DFT results

DFT (r2SCAN) predicts that PtTl2 (I4/mcm) has an avg. Bader charge (Pt) of -0.60 e and an avg. Bader charge (Tl) of 0.30 e.
r²SCAN+U+rVV10 predicts that Tl3FeCl6 (Cmc21) has an avg. Bader charge (Tl) of 0.75 e, an avg. Bader charge (Fe) of 1.60 e and an avg. Bader charge (Cl) of -0.64 e.
r²SCAN+U predicts that NaCuPtO4 (C2/m) has an avg. Bader charge (Na) of 0.88 e, an avg. Bader charge (Cu) of 1.24 e, an avg. Bader charge (Pt) of 1.71 e and an avg. Bader charge (O) of -0.96 e.
r²SCAN+rVV10 gives Cs3KAu6S5 (P31m) an avg. Bader charge (Cs) of 0.81 e, an avg. Bader charge (K) of 0.85 e, an avg. Bader charge (Au) of -0.03 e and an avg. Bader charge (S) of -0.62 e.
DFT (r2SCAN) gives Y6ZrO12 (R-3) an avg. Bader charge (Y) of 2.24 e, an avg. Bader charge (Zr) of 2.67 e and an avg. Bader charge (O) of -1.34 e.
DFT (r2SCAN) gives Ca2Ag3Zn2 (C2/m) an avg. Bader charge (Ca) of 1.37 e, an avg. Bader charge (Ag) of -0.70 e and an avg. Bader charge (Zn) of -0.32 e.
DFT (r2SCAN) gives Pr2Sc3Si4 (Pnma) an avg. Bader charge (Pr) of 1.34 e, an avg. Bader charge (Sc) of 1.48 e and an avg. Bader charge (Si) of -1.78 e.
r²SCAN+U+rVV10 predicts that Sn2VBr6 (P21/c) has an avg. Bader charge (Sn) of 1.19 e, an avg. Bader charge (V) of 1.34 e and an avg. Bader charge (Br) of -0.62 e.
DFT (r2SCAN) predicts that CaIrAl2 (Cmcm) has an avg. Bader charge (Ca) of 1.39 e, an avg. Bader charge (Ir) of -4.24 e and an avg. Bader charge (Al) of 1.42 e.
r²SCAN+U predicts that Cs4MnF6 (R-3c) has an avg. Bader charge (Cs) of 0.90 e, an avg. Bader charge (Mn) of 1.62 e and an avg. Bader charge (F) of -0.87 e.
DFT (r2SCAN) gives WAlGe (P3212) an avg. Bader charge (W) of -0.89 e, an avg. Bader charge (Al) of 1.76 e and an avg. Bader charge (Ge) of -0.86 e.
r²SCAN+U predicts that MgVO2 (Fd-3m) has an avg. Bader charge (Mg) of 1.75 e, an avg. Bader charge (V) of 1.45 e and an avg. Bader charge (O) of -1.60 e.
DFT (r2SCAN) predicts that Sr4Al5Si6 (Cmc21) has an avg. Bader charge (Sr) of 1.34 e, an avg. Bader charge (Al) of 1.41 e and an avg. Bader charge (Si) of -2.07 e.
DFT (r2SCAN) gives Nb12MoO33 (P1) an avg. Bader charge (Nb) of 2.91 e, an avg. Bader charge (Mo) of 2.77 e and an avg. Bader charge (O) of -1.14 e.
r²SCAN+rVV10 gives C9H6DyN3O7 (P-1) an avg. Bader charge (Dy) of 2.29 e, an avg. Bader charge (C) of 0.82 e, an avg. Bader charge (O) of -1.27 e, an avg. Bader charge (N) of -0.99 e and an avg. Bader charge (H) of 0.36 e.
DFT (r2SCAN) predicts that Y2MnSi2 (C2/m) has an avg. Bader charge (Y) of 1.54 e, an avg. Bader charge (Mn) of 0.03 e and an avg. Bader charge (Si) of -1.56 e.
DFT (r2SCAN) predicts that Y2IrPd3Ge4 (P4mm) has an avg. Bader charge (Y) of 1.80 e, an avg. Bader charge (Ir) of -1.46 e, an avg. Bader charge (Pd) of -0.77 e and an avg. Bader charge (Ge) of 0.05 e.
DFT (r2SCAN) predicts that LaNb2N4 (Cmcm) has an avg. Bader charge (La) of 1.87 e, an avg. Bader charge (Nb) of 2.29 e and an avg. Bader charge (N) of -1.61 e.
DFT (r2SCAN) predicts that TbPt4In (F-43m) has an avg. Bader charge (Tb) of 1.75 e, an avg. Bader charge (Pt) of -0.61 e and an avg. Bader charge (In) of 0.70 e.
r²SCAN+U gives La2Mo2O7 (Pnnm) an avg. Bader charge (La) of 2.20 e, an avg. Bader charge (Mo) of 2.27 e and an avg. Bader charge (O) of -1.28 e.
DFT (r2SCAN) predicts that Ba2Mg6Zn (C2/m) has an avg. Bader charge (Ba) of 1.01 e, an avg. Bader charge (Mg) of -0.04 e and an avg. Bader charge (Zn) of -1.78 e.
DFT (r2SCAN) gives Ba2CaZn3Ge4 (P-4m2) an avg. Bader charge (Ba) of 1.24 e, an avg. Bader charge (Ca) of 1.30 e, an avg. Bader charge (Zn) of 0.01 e and an avg. Bader charge (Ge) of -0.95 e.
r²SCAN+U predicts that ZnV3(P2O7)2 (P21/c) has an avg. Bader charge (Zn) of 1.47 e, an avg. Bader charge (V) of 1.58 e, an avg. Bader charge (P) of 3.88 e and an avg. Bader charge (O) of -1.55 e.
DFT (r2SCAN) gives Ce4CNH2 (P2/m) an avg. Bader charge (Ce) of 1.30 e, an avg. Bader charge (C) of -1.95 e, an avg. Bader charge (N) of -1.78 e and an avg. Bader charge (H) of -0.75 e.
DFT (r2SCAN) gives Ti2Nb3Cu2 (C2/m) an avg. Bader charge (Ti) of 1.04 e, an avg. Bader charge (Nb) of -0.10 e and an avg. Bader charge (Cu) of -0.90 e.
DFT (r2SCAN) predicts that BaPtSn2Si (I4mm) has an avg. Bader charge (Ba) of 1.26 e, an avg. Bader charge (Pt) of -1.45 e, an avg. Bader charge (Sn) of 0.19 e and an avg. Bader charge (Si) of -0.19 e.
DFT (r2SCAN) predicts that Ba3Ca2Au2 (C2/m) has an avg. Bader charge (Ba) of 0.93 e, an avg. Bader charge (Ca) of 0.74 e and an avg. Bader charge (Au) of -2.13 e.
DFT (r2SCAN) predicts that NbIn2 (P4/mmm) has an avg. Bader charge (Nb) of 0.40 e and an avg. Bader charge (In) of -0.20 e.
DFT (r2SCAN) predicts that Ag5F (Cm) has an avg. Bader charge (Ag) of 0.15 e and an avg. Bader charge (F) of -0.75 e.
DFT (r2SCAN) gives Ir4PdGa5 (P4/mmm) an avg. Bader charge (Ir) of -0.90 e, an avg. Bader charge (Pd) of -0.50 e and an avg. Bader charge (Ga) of 0.82 e.
DFT (r2SCAN) gives La5Sc (Cmmm) an avg. Bader charge (La) of 0.04 e and an avg. Bader charge (Sc) of -0.21 e.
r²SCAN+rVV10 gives TcI3Cl (C2/m) an avg. Bader charge (Tc) of 1.10 e, an avg. Bader charge (I) of -0.19 e and an avg. Bader charge (Cl) of -0.53 e.